A C atom (in C8H24N4Ta; bonded to 3 H and N; one of 8 alike) of the adsorbed product of the step O-H* + Ta(NMe2)5 → O-Ta(NMe2)4* + HNMe2 on hydroxylated m-HfO2(-111) with 2.3 terminal OH, 2.3 bridging OH and 2.3 H2O per nm² (adsorbate coverage of 0.76 per nm²) was studied in r2SCAN+rVV10 (remark: the product may have lower forms), where its shortest C–H bond length equals 1.09 angstrom, its longest C–H bond length equals 1.10 angstrom, its interatomic distance between bonded C and N atoms equals 1.47 angstrom and its perpendicular height above the outermost heavy atom of the adsorbate-free substrate equals 1.6 angstrom.
A C atom (in CH3; bonded to 3 H, and to 3 W of the surface) of the adsorbed product of the step InMe3 → InMe2* + Me* on pristine tungsten (110) substrate (adsorbate coverage of 0.88 per nm²) was studied in r2SCAN+rVV10 (remark: the product may have lower forms), where its shortest C–H bond length equals 1.11 angstrom, its longest C–H bond length equals 1.12 angstrom, its closest C–W contact distance to the surface equals 2.30 angstrom, its longest C–W bond length to the surface equals 2.40 angstrom and its perpendicular height above the outermost heavy atom of the adsorbate-free substrate equals 1.7 angstrom.